Formula & Space group & Theory & Remark & Mean electron effective mass [electron masses] \\
\hline
CaNa$_2$SiSTe$_3$ & Cm & hybrid DFT (HSE06) & - & 0.48 \\
HfSeH$_2$ & R3m & DFT (r2SCAN) & doubtful & 0.33 \\
AuCNS & Pnnm & HISS & - & 0.94 \\
ScRhZn$_4$ & F$\bar{4}$3m & DFT (r2SCAN) & - & 1.44 \\